Mo (space group I4/mmm) by DFT (LDA) -> D(E) averaged from about 0.4 eV below to about 0.4 eV above EF 0.957 states/eV per atom
fcc copper, (001) plane strained biaxially by +2% by revPBE -> average Fermi velocity 10.99 10⁵ m/s